Task: estimate the DFT-r2SCAN result for neutral scandium on the rhodium site (Sc_Rh) in cubic ScRhCoIn [F-43m, no. 216] (periodic cell with 32 atoms).
Answer: density of states within about 0.4 eV of the Fermi level 0.489 states/eV per atom, spin polarisation near the Fermi level 1.44 %, net spin moment of the cell 3.207 μB and largest spin moment on one atom 1.188 μB

Q: What does r2SCAN-L give for Nb substituting for Sn in Ti3Sn [Pm-3m] (1 in 8)?
A: The density of states within about 0.4 eV of the Fermi level is 1.355 states/eV per atom.

Task: estimate the DFT-HSE06 result for orthorhombic WAlO4 [Cmmm, no. 65].
Answer: density of states within about 0.4 eV of the Fermi level 0.059 states/eV per atom

Q: What does optB88-vdW+U give for orthorhombic LiCu2AgO4 [Pmm2, no. 25]?
A: The density of states within about 0.4 eV of the Fermi level is 0.410 states/eV per atom.

Q: What does DFT-HSE06 give for neutral germanium on the nickel site (Ge_Ni) in cubic Sr3Ni4Ge4 [I-43m, no. 217] (periodic cell with 33 atoms)?
A: The density of states within about 0.4 eV of the Fermi level is 0.406 states/eV per atom.

Q: What does r2SCAN+SOC give for an indium dopant on an antimony site (In_Sb) in famatinite Cu3SbS4 (on 1 of 4 sublattice sites)?
A: The density of states within about 0.4 eV of the Fermi level is 0.389 states/eV per atom.

Task: estimate the DFT-PBEsol result for an indium dopant on a germanium site (In_Ge) (site 1 of 3) in orthorhombic La2Cu3MnGe4 [C222, no. 21] (on 1 of 12 sublattice sites).
Answer: density of states within about 0.4 eV of the Fermi level 0.450 states/eV per atom, spin polarisation near the Fermi level -10.56 % and largest spin moment on one atom 3.346 μB

Task: estimate the rVV10 result for Sb substituting for Pt (site 1 of 2) in SnPt3Se8 [C2/m] (1 in 6) (remark: doubtful: it relaxed to a cell whose proportions differ from the given one's by over 8%).
Answer: density of states within about 0.4 eV of the Fermi level 0.283 states/eV per atom

Task: estimate the HISS result for a bromine dopant on a tellurium site (Br_Te) (3-fold site) in rhombohedral Sn2Te3 [R-3m, no. 166] (on 1 of 21 sublattice sites).
Answer: density of states within about 0.4 eV of the Fermi level 0.386 states/eV per atom

Q: What does DFT-PBEsol give for a rhenium dopant on a molybdenum site (Re_Mo) (next to 8 W) in orthorhombic TaW3Mo4 [Pmmm, no. 47] (on 1 of 16 sublattice sites)?
A: The density of states within about 0.4 eV of the Fermi level is 0.482 states/eV per atom.

Task: estimate the DFT-r2SCAN result for orthorhombic Mg4La2RhAg [Amm2, no. 38].
Answer: density of states within about 0.4 eV of the Fermi level 0.568 states/eV per atom

Task: estimate the MS-B86bl result for a neutral hafnium vacancy defect (Vac_Hf) (site 3 of 3) in trigonal Hf3S4Te2 [P3m1, no. 156] (periodic cell with 36 atoms) (remark: doubtful: the cell, or its vacuum, may be too small for this result).
Answer: density of states within about 0.4 eV of the Fermi level 0.217 states/eV per atom

Q: What does HSE12s give for a tungsten dopant on a molybdenum site (W_Mo) (site 2 of 4) in trigonal Ti4Mo4C3N5 [P3m1, no. 156] (doped with 25% tungsten)?
A: The density of states within about 0.4 eV of the Fermi level is 0.372 states/eV per atom.

Q: What does DFT-r2SCAN give for a neutral carbon vacancy defect (Vac_C) (site 1 of 3) in rhombohedral Ti3Nb2Al2C3 [R3m, no. 160] (periodic cell with 40 atoms)?
A: The density of states within about 0.4 eV of the Fermi level is 0.387 states/eV per atom.

Task: estimate the DFT-r2SCAN result for a niobium dopant on a tantalum site (Nb_Ta) (site 3 of 4) in trigonal Ta4V2C3 [P3m1, no. 156] (on 1 of 16 sublattice sites).
Answer: density of states within about 0.4 eV of the Fermi level 0.368 states/eV per atom

Task: estimate the rev-vdW-DF2 result for a selenium dopant on a tellurium site (Se_Te) in rhombohedral La2BiTe [R-3m, no. 166] (on 1 of 7 sublattice sites).
Answer: density of states within about 0.4 eV of the Fermi level 0.525 states/eV per atom